We ran LAK on r²SCAN geometries on a Zn atom (bonded to 3 O; 2.26 Å from the defect) at interstitial H (charge -1; as H on metal; nearest metals In at 1.9 Å, Zn at 2.1 Å, Ga at 2.1 Å, Zn at 2.3 Å and In at 3.1 Å) in InGaZnO4 in the amorphous phase (remark: such values missed their lab check; a learned potential made the glass; usually not the lowest form at this charge) and found that its ⁶⁷Zn quadrupole coupling C_Q (eQV_zz/h) is 51.8 MHz.